BaCa2O8Ta2 [R3m, No. 160]; PBEsol; formation energy -2.93 eV/atom
O2Ti3VZr2 [Imm2, No. 44]; HSE06; theoretical electronic band gap 0.00 eV
AcAlO4Sr [I4mm, No. 107]; r2SCAN; lowest zone-center optical phonon frequency (negative if imaginary) 112.9 1/cm; average electronic part of the relative permittivity 3.865; orientationally averaged refractive index in the long-wavelength limit 1.966; birefringence (n_e − n_o) 0.000
MgGeN2 [Cm]; RPA@r2SCAN; formation energy -0.62 eV/atom
CoGe2 [Cmce, No. 64]; mBEEF; theoretical electronic band gap 0.00 eV; vs expt.: CoGe2 (phase not stated): band gap 0 eV (metallic, no gap)
AuC6Cu2Na3 [C2/m, No. 12]; PBEsol; m_e* 0.30 m0
half-Heusler TiCoSb [F-43m], +1.5% biaxial strain in the (001) plane; r2SCAN; V/N 17.1 Å^3/atom
Bi2HgLi2Mg [P-4m2, No. 115]; SOGGA (remark: without LO-TO splitting); ω_max(Γ) 291 1/cm